DFT results

Calculations on Zr6Ga2C (space group P21/c) with r2SCAN yield a mean Bader basin volume (Zr) of 18.7 Å³, a mean Bader basin volume (Ga) of 25.7 Å³ and a mean Bader basin volume (C) of 14.8 Å³. Calculations on Ca2Hf3O8 (space group C2/m) with r2SCAN yield a mean Bader basin volume (Ca) of 12.8 Å³, a mean Bader basin volume (Hf) of 10.1 Å³ and a mean Bader basin volume (O) of 15.9 Å³. With r2SCAN, we obtain for Y2Pd5Pt5 (space group Pmmm) a mean Bader basin volume (Y) of 15.4 Å³, a mean Bader basin volume (Pd) of 16.9 Å³ and a mean Bader basin volume (Pt) of 19.8 Å³. With r2SCAN, we obtain for Sr3Ni2Ge4 (space group C2/m) a mean Bader basin volume (Sr) of 19.7 Å³, a mean Bader basin volume (Ni) of 20.8 Å³ and a mean Bader basin volume (Ge) of 27.0 Å³. Calculations on La2MgNi4Sb3 (space group P-4m2) with r2SCAN yield a mean Bader basin volume (La) of 22.2 Å³, a mean Bader basin volume (Mg) of 6.8 Å³, a mean Bader basin volume (Ni) of 17.6 Å³ and a mean Bader basin volume (Sb) of 25.5 Å³. Calculations on Y3AgAu2In3 (space group P-62m) with r2SCAN yield a mean Bader basin volume (Y) of 16.2 Å³, a mean Bader basin volume (Ag) of 23.0 Å³, a mean Bader basin volume (Au) of 30.3 Å³ and a mean Bader basin volume (In) of 24.5 Å³. With r²SCAN+rVV10, we obtain for CaSe2 (space group Pa-3) a mean Bader basin volume (Ca) of 14.1 Å³ and a mean Bader basin volume (Se) of 34.8 Å³. With r²SCAN+rVV10, we obtain for BrCl (space group Cmcm) a mean Bader basin volume (Br) of 29.9 Å³ and a mean Bader basin volume (Cl) of 26.3 Å³. With r2SCAN, we obtain for Y2Zr3Rh2 (space group C2/m) a mean Bader basin volume (Y) of 18.5 Å³, a mean Bader basin volume (Zr) of 21.3 Å³ and a mean Bader basin volume (Rh) of 29.5 Å³. Calculations on Na2MnHf2Se6 (space group C2/m) with r²SCAN+rVV10 yield a mean Bader basin volume (Na) of 9.4 Å³, a mean Bader basin volume (Mn) of 12.4 Å³, a mean Bader basin volume (Hf) of 13.1 Å³ and a mean Bader basin volume (Se) of 34.4 Å³. Calculations on Sr4AlSb4 (space group P42/nmc) with r²SCAN+rVV10 yield a mean Bader basin volume (Sr) of 21.6 Å³, a mean Bader basin volume (Al) of 9.9 Å³ and a mean Bader basin volume (Sb) of 54.1 Å³. With r2SCAN, we obtain for Nb6GaC4 (space group Cmcm) a mean Bader basin volume (Nb) of 12.9 Å³, a mean Bader basin volume (Ga) of 18.7 Å³ and a mean Bader basin volume (C) of 11.7 Å³.